clean rhodium (111) surface, ordered monolayer of the carboxylic acid C13H10O2 (R-COOH → RCOO* + ½ H2, R = biphenyl-4-yl), 4.02 molecules per nm², 2 per cell | rev-vdW-DF2 (remark: this kind of calculation missed its lab check) | monolayer thickness (top atom of the uncoated surface to top atom of the molecules, excluding H) 11.1 angstrom